Calculated properties

Task: estimate the r2SCAN+rVV10 result for O6SSb2 (space group #18).
Answer: phonon cut-off frequency ν_max 1188 cm^-1, frequency of the highest longitudinal optical (LO) mode at the Γ point 1188 cm^-1, mean vibrational frequency 425 cm^-1, equivalent Debye temperature for the first phonon frequency moment 816 K, width of the widest forbidden frequency range between phonon bands 215 cm^-1 and zero-point energy (ZPE) 79.1 meV per atom